[HSE06 on r2SCAN geometries] non-crystalline In–Ga–Zn oxide with [In]:[Ga]:[Zn] = 2:1:1, O atom (bonded to 3 In and 1 Zn; to 2 In and 1 Zn without the defect; 2.90 Å from the defect) at interstitial H (charge -1; as H on metal; nearest metals In at 1.8 Å, In at 2.7 Å, Zn at 2.8 Å, Zn at 2.9 Å and Zn at 3.5 Å) (remark: such values missed their lab check; a learned potential made the glass; usually not the lowest form at this charge): C_Q (e²qQ/h) of ¹⁷O = 4.18 MHz
[transition-state theory on RPBE with r2SCAN+rVV10's prefactor] isolated Ir adatom at the B-type step (triangular microfacet) on Ag(111) (remark: the same calculation in r2SCAN+rVV10 missed its lab check on barriers; the adatom is metastable, as it's lower once it enters or rearranges the surface; functionals disagree on its spin): jump rate per path over the step edge to the lower terrace at 25 °C = 42 s⁻¹, jump rate per path over the step edge to the lower terrace at 100 °C = 5900 s⁻¹, jump rate per path over the step edge to the lower terrace at 250 °C = 1.6e+06 s⁻¹, jump rate per path over the step edge to the lower terrace at 400 °C = 3.6e+07 s⁻¹
[HISS] diamond cubic Si (space group Fd-3m), In on Si's site next to Te on Si's site, net spin 0 μB at charge +1 and 1 μB at charge 0 (remark: depends on the cell's size; such barriers missed their lab check, and real ones can be far lower): Marcus barrier for electron capture in charge state +1 = 0.01 eV
[TASK] Si_Hf near the a-HfO2/a-InGaZnO4 interface, in the amorphous HfO2, 2.6 Å away from interface 1 (remark: one site in one model; shallow levels aren't counted; includes a wider rearrangement of the stack): equilibrium trap charge state with E_F at E_v of a-InGaZnO4 = 2 e, q at E_F = E_CBM of amorphous InGaZnO4 = 0.00 e
[r2SCAN+rVV10//rev-vdW-DF2] SiH3SiHSiH3 adsorbate on the CoSi(100) slab with mixed Co–Si termination and a pre-existing adlayer of 3.4 CO units per nm², lateral cell area: 1.17 nm² (remark: the same calculation in rev-vdW-DF2 missed its lab check on clean surfaces; an adsorbate has partly split; the slab's lower magnetic state isn't used): E_form using SiH4 gas and H2 gas as references = -3.48 eV, ΔE_ads relative to the clean surface (positive = weaker adsorption) = 0.47 eV
[optB86b-vdW on r2SCAN geometries] trinickel silicide (Ni3Si) (space group Pm-3m, No. 221), Zr substituting for Si, chemical potentials bounded by the elemental phases or spontaneous vacancy formation, competing compounds not considered (remark: not checked against measurements): heat of solution of bulk zirconium at the Ni-rich limit = -1.21 eV, heat of solution of bulk zirconium at the Si-rich limit = 0.59 eV
[ωB97M-V//ωB97X-D3(BJ)] Nb(N(CH3)2)5 + Al(CH3)3 → Nb(N(CH3)2)4(CH3) + Al(N(CH3)2)(CH3)2 (gas phase): κ_Eck at 100 °C for the highest-lying TS = 1, κ_Eck at 200 °C for the highest-lying TS = 1, κ_Eck at 300 °C for the highest-lying TS = 1, κ_Eck at 400 °C for the highest-lying TS = 1
[HSE06 ΔSCF] amorphous Al2O3 on amorphous InGa3Zn2O8, Al atom (bonded to 1 H at 1.64 Å and 3 O at 1.72 to 1.78 Å; bonded to the added H; 1.8 Å into the amorphous Al2O3 from the interface) at an O vacancy with added 2 H (charge +2; 0.1 Å into the amorphous Al2O3 from the interface) in a stack (remark: atoms' shifts narrowly missed their lab check; one small model of the interface; includes a wider rearrangement of the stack; the frozen core made Al's shifts 12% off in test molecules): ΔBE (Al 2p, same atom, with defect minus without) = 0.78 eV
[r²SCAN] TaSi2 (space group P6222), free-standing 0.78 nm thick (10-10) film, 11 atomic layers, both faces Si-terminated and cut 0.66 Å above the next Si layer, 300 K, current along [0001] (remark: not checked against measurements): G_ball/W (ΔE_F = -0.2 eV) = 5.00 G₀/nm, G_ball/W (ΔE_F = -0.1 eV) = 3.61 G₀/nm, G_ball/W (ΔE_F = +0.1 eV) = 3.57 G₀/nm, G_ball/W (ΔE_F = +0.2 eV) = 3.27 G₀/nm
[HSE06 on r2SCAN geometries] In-Zn-O in the amorphous phase (In:Zn at. ratio 5:1), In atom (bonded to 5 O; 3.10 Å from the defect) at interstitial H (charge +1; as a hydroxyl; nearest metals In at 2.6 Å, In at 2.7 Å, In at 2.7 Å, In at 2.8 Å and In at 2.8 Å) (remark: such values missed their lab check, which had only other elements; a learned potential made the glass): C_Q (e²qQ/h) of ¹¹⁵In = 227 MHz
[r2SCAN+rVV10//rev-vdW-DF2] the reaction Ir(cod)(Cp)* → Ir(cyclo[CCH2CH2CHCHCH2CH2CH])(Cp)* + H* on Ir(211) precovered with 7.7 NH per nm², 1.82 nm² cell, cod: 1,5-cyclooctadiene (remark: the same calculation in rev-vdW-DF2 missed its lab check on clean surfaces' barriers; an adsorbate's ring lies on the surface, and has nearly left its metal): activation barrier relative to the adsorbed reactant = 1.29 eV
[r2SCAN+rVV10] 3-atom In cluster on TiN(111) terminated by a complete NH layer at the positions of the next N layer, energetically best mounded or standing shape (remark: an idealized termination): min. d(In–In), intracluster = 3.06 angstrom, distance to the nearest surface N atom = 2.27 angstrom, cluster net charge from Bader analysis = 1.47 e, cluster-projected net spin moment, Hirshfeld scheme = 0.5 Bohr magnetons, adhesion energy relative to the free cluster frozen in its supported geometry (positive = bound) = 2.10 eV